Simulation summary

According to r2SCAN + T-matrix and Boltzmann transport, a La-on-Si substitution in 4H-silicon carbide (P63mc, no. 186) (4H, Si(k) site, neutral charge state, 1 unpaired electron, defect concentration 1 × 10²⁰ cm⁻³, directionally averaged) (remark: this method missed its lab check; leaves out scattering by the defect's spin or reorientation) has a lattice thermal conductivity at 300 K (free paths limited by boundaries to 20 nm) of 24.5 W/(m K), a lattice thermal conductivity at 300 K (free paths limited by boundaries to 100 nm) of 51.0 W/(m K) and a lattice thermal conductivity at 300 K (free paths limited by boundaries to 1000 nm) of 76.9 W/(m K). At the HISS level, an Ir-on-Si substitution in zinc blende Si0.5Ge0.5 (F-43m, no. 216) (atomically ordered alloy, net magnetization 0 μB/cell (q = +1), 1 μB/cell (q = 0)) shows a mass-weighted displacement ΔQ between the charge states (+1/0) of 2.46 amu^½ Å and a largest displacement of an atom between the charge states (+1/0) of 0.10 Å. At the RPBE//rev-vdW-DF2 level, the reaction chd* → cyclo[CH2CHCHCHCHCH]* + H* on Ir(111) precovered with 1.9 (Cp) per nm² (1.61 nm² cell, chd: 1,3-cyclohexadiene) (remark: the layer has a lower arrangement that the search missed; any barrier to entering the layer is left out) shows an energy of the transition state relative to the gas-phase reactant of 0.58 eV. According to RPBE//rev-vdW-DF2, the reaction Rh(acac)(CO)2* + H* → Rh(CO)2* + Hacac* on Rh(211) precovered with 11.2 H per nm² (1.78 nm² cell, Hacac: acetylacetone (enol), acac: acetylacetonate) (remark: the barrier may be too low, as DFT didn't follow the whole path; DFT didn't follow the whole path) has an activation barrier from the separately adsorbed reactants of 0.33 eV. According to G₀W₀@r2SCAN + r2SCAN relaxation energies, a Bi-on-Al substitution in magnesium aluminum oxide spinel (remark: spin-orbit coupling matters here, and is left out; the host's gap may be too narrow; not converged with the cell's size; not checked against measurements) has a transition level above valence band (+1/0) of 3.29 eV. According to harmonic transition-state theory on RPBE//rev-vdW-DF2, AlH(CH3)2F* dissociation to AlH(CH3)2* + F* on the RuAl(110) surface exposing both Al and Ru (remark: the barrier may be too low, as DFT didn't follow the whole path) has a log10 of the forward rate constant in s⁻¹ (200 °C) of 4.9, a log10 of the forward rate constant in s⁻¹ (300 °C) of 6.4, a log10 of the forward rate constant in s⁻¹ (400 °C) of 7.4 and a log10 of the backward rate constant in s⁻¹ (300 °C, per site at unit coverages) of 5.6. At the rev-vdW-DF2 level, the reaction MoH2(EtCp)2* → MoH2(cyclo[C(CHCH3)CHCHCHCH])(EtCp)* + H* on Mo(110) precovered with 1.7 (EtCp) per nm² (1.75 nm² cell) (remark: this method missed its lab check on clean surfaces' barriers) shows an energy of the transition state relative to the gas-phase reactant of -3.15 eV and an energy of the transition state less that on the clean surface, both relative to the gas of 1.31 eV. According to harmonic transition-state theory on optB88-vdW//rev-vdW-DF2, CH3CHCHC(CH3)O(ads) → CH3CCHC(CH3)O(ads) + H(ads) on Al/Cu-terminated θ-CuAl2(101) (remark: the same calculation in rev-vdW-DF2 missed its lab check on barriers; the surface itself rearranges) has a log10 of the backward rate constant in s⁻¹ (300 °C, per site at unit coverages) of 8.0. At the r2SCAN level, an O atom (bonded to 2 In, 1 Ga and 1 Zn; 2.55 Å from the defect) at an O vacancy holding one H (charge -1; as H on metal; the missing O was bonded to 1 In and 2 Ga; nearest metals Ga at 1.6 Å, In at 1.7 Å, Ga at 2.1 Å, In at 3.5 Å and In at 3.6 Å) in amorphous In-Ga-Zn oxide (In:Ga:Zn = 4:1:1) (remark: such values missed their lab check; a learned potential made the glass; it may ionize in a larger cell; metals trap two of the electrons, and in HSE06 such forms are almost never as stable as charge +1) shows a quadrupole coupling C_Q of ¹⁷O of 1.85 MHz and a field-gradient asymmetry η of 0.32. At the HSE06 on r2SCAN geometries level, a Ga atom (bonded to 5 O at 1.85 to 2.02 Å) in a-GaZnO (Ga:Zn = 5:1) (defect-free, melt-quenched sample 4) (remark: such values missed their lab check; a learned potential made the glass; the sign means little, as η is near 1) shows a quadrupole coupling C_Q of ⁷¹Ga of 12.0 MHz. According to HSE06 ΔSCF on r2SCAN+rVV10 geometries, a surface P atom (bonded to 3 In, and to C of the adsorbate; 0.3 Å below the adsorbate-free surface's top heavy atom) beside reacted InMe3 (split into C2H6In (on In and P) and CH3 (on P)) on clean InP(110) (adsorbed at an areal density of 0.68/nm²) (remark: its lab check passed, but had no case like this; other products may be lower) has a core-level P 2p3/2 binding energy (from the vacuum level of the adsorbate-free surface, calibrated to one measured line) of 133.88 eV and a core-level P 2p3/2 binding-energy shift (relative to the substrate's own line) of 0.54 eV. At the HSE06 ΔSCF on r2SCAN geometries level, a complex of a Ge monovacancy and a Sb-on-Ge substitution in tetragonal germanium oxide (charge -3, atom: Sb with 6 O at 1.86 to 2.05 Å, part of the defect) (remark: such values missed their lab check, which had only other elements) shows a core-level Sb 3d binding-energy shift (relative to Sb on Ge's site at charge +1) of -1.83 eV.